Computed values

Bi interface diffusion at the Rh(111) ∥ α-quartz SiO2(0001) CSL interface (O-terminated), 13:4 coincidence cell, rotation angle 13.9°, SiO2 strained by -1.5% and -1.5% | r2SCAN (remark: this method missed its lab check; an idealized interface) | migration barrier of the Bi_Rh–V_Rh complex in the [-101] direction 2.61 eV | migration barrier of the Bi_Rh–V_Rh complex in the [1-21] direction 2.61 eV